Task: estimate the DFT-r2SCAN result for a Ca atom occupying a K lattice site (site 1 of 2) in rhombohedral ordered KTa₀.₇₅Nb₀.₂₅O₃ (R3̄m, #166) (1 in every 8 substituted).
Answer: cell length a 5.647 Å, cell length c 27.64 Å, average distance from the impurity site to the 12 nearest atoms 2.778 Å and relative change in volume per atom 0.030 %

Task: estimate the DFT-r2SCAN result for an Ir atom occupying an Os lattice site in tetragonal Cs1 O4 Os1 Rb2 (I4̄m2, #119) (1 in every 4 substituted) (remark: doubtful: two programs disagree under PBEsol).
Answer: substitution energy 0.92 eV

Task: estimate the optB86b-vdW result for the (101) surface of tetragonal As2 Co2 La1 (I4/mmm, #139) (11.2 Å thick film).
Answer: near-Fermi-level density of states (DOS, window half-width ≈ 0.2 eV) 0.630 states/eV per atom, spin polarization near EF 7.87 % and maximum site-projected spin moment 0.746 μ_B

Q: What does HISS give for the (101) surface of tetragonal Nb2 Si2 V1 (P4/mbm, #127) (12.4 Å thick film)?
A: The computed band gap Eg is 0.00 eV.

Task: estimate the DFT-r2SCAN result for the (112̄0) surface of O3-NaCoO₂ (R3̄m, #166) (7.2 Å thick film) (remark: doubtful: the run may have ended in a false, metastable or unconverged electronic or spin state).
Answer: maximum site-projected spin moment 3.007 μ_B

Task: estimate the PET-OMat-S (machine-learned potential) result for monoclinic Fe1 P4 Ru3 (C2, #5).
Answer: formation enthalpy -0.32 eV/atom

Q: What does DFT-PBEsol give for orthorhombic Al3 Co1 Hf2 Ni2 Zr1 (Amm2, #38)?
A: The average volume per atom is 15.3 Å³ per atom.

Task: estimate the r²SCAN+D3(BJ)-ATM+SOC result for a Nb atom occupying a Zr lattice site in cubic Rh2 Sc1 Zr1 (Fm3̄m, #225) (1 in every 8 substituted).
Answer: near-Fermi-level density of states (DOS, window half-width ≈ 0.4 eV) 0.765 states/eV per atom

Task: estimate the DFT-HSE06 result for a Lu atom occupying a Zr lattice site in tetragonal S1 Zr1 (P4/nmm, #129) (1 in every 16 substituted).
Answer: near-Fermi-level density of states (DOS, window half-width ≈ 0.4 eV) 0.479 states/eV per atom

Q: What does TM give for D019 MoCo₃?
A: The near-Fermi-level density of states (DOS, window half-width ≈ 0.4 eV) is 0.821 states/eV per atom, the spin polarization near EF is 2.48 % and the maximum site-projected spin moment is 0.426 μ_B.

Task: estimate the r²SCAN+SOC result for an In atom occupying a Mg lattice site in rhombohedral ordered BaMg₁.₅Zn₀.₅ (R3̄m, #166) (1 in every 12 substituted).
Answer: near-Fermi-level density of states (DOS, window half-width ≈ 0.4 eV) 0.829 states/eV per atom

Task: estimate the DFT-r2SCAN result for Cu substituting for Mo in MoP (P3m1) (1 in 18) (remark: doubtful).
Answer: substitution energy 2.47 eV

Q: What does DFT-HSE06 give for MgBeGe2P4 (I-4)?
A: The average volume per atom is 19.6 Å³ per atom.

Q: What does HSE03 give for monoclinic Mo3 Si4 Zr2 (P2₁/c, #14)?
A: The near-Fermi-level density of states (DOS, window half-width ≈ 0.4 eV) is 0.489 states/eV per atom.

Task: estimate the DFT-PBEsol result for orthorhombic Bi1 Fe1 O4 (Cmmm, #65).
Answer: near-Fermi-level density of states (DOS, window half-width ≈ 0.4 eV) 0.452 states/eV per atom, spin polarization near EF -42.37 % and maximum site-projected spin moment 2.201 μ_B

Q: What does SevenNet-l3i5 (machine-learned potential) give for V2CuNi (C2/m) (remark: doubtful: it relaxed to a cell whose proportions differ from the given one's by over 8%)?
A: The formation enthalpy is -0.01 eV/atom.

Q: What does DFT-r2SCAN give for a neutral Ni-on-Co antisite in CoNi (P-3m1) (36-atom cell)?
A: The near-Fermi-level density of states (DOS, window half-width ≈ 0.4 eV) is 0.880 states/eV per atom, the spin polarization near EF is -65.97 %, the total spin magnetic moment of the cell is 44.27 μ_B and the maximum site-projected spin moment is 1.925 μ_B.

Q: What does N12 give for a Bi atom occupying a Cd lattice site in chalcopyrite CdGeAs₂ (1 in every 8 substituted) (remark: doubtful)?
A: The substitution energy is 1.44 eV.

Task: estimate the DFT-PBEsol result for orthorhombic Ca1 In1 N1 Sr1 (Cmcm, #63).
Answer: near-Fermi-level density of states (DOS, window half-width ≈ 0.2 eV) 0.337 states/eV per atom, Hill-averaged shear modulus GH 27.88 GPa, Young's modulus E in the Hill approximation 68.62 GPa, Poisson's ratio (Voigt–Reuss–Hill average) 0.231, speed of sound (longitudinal, polycrystalline) 4.198 km s⁻¹ and speed of sound (shear waves, polycrystal) 2.484 km s⁻¹

Q: What does DFT-HSE06 give for a neutral Zn-on-Cd antisite (next to 1 S and 3 Se) in CdZn3S3Se (P3m1) (48-atom cell)?
A: The mean outward displacement of first-shell atoms from the defect site is -0.151 Å and the maximum atomic displacement in the host lattice is 0.187 Å.

Task: estimate the DFT (LDA) result for hexagonal Fe2 Ga3 Pt1 U3 (P6̄, #174) (remark: doubtful).
Answer: average volume per atom 16.1 Å³ per atom

Q: What does r²SCAN+rVV10 give for a Ru atom occupying a Ge lattice site (next to 3 Co and 6 Ti) in trigonal Co1 Ge1 Ti1 (P31m, #157) (1 in every 9 substituted) (remark: doubtful)?
A: The substitution energy is 1.81 eV.

Q: What does HSE06+D3 give for a sheet of Bi2SSe2 (R3m) (3 layers)?
A: The computed band gap Eg is 0.85 eV.

Q: What does DFT-r2SCAN give for triclinic Ag1 Cu1 S6 (P1̄, #2)?
A: The near-Fermi-level density of states (DOS, window half-width ≈ 0.4 eV) is 0.285 states/eV per atom.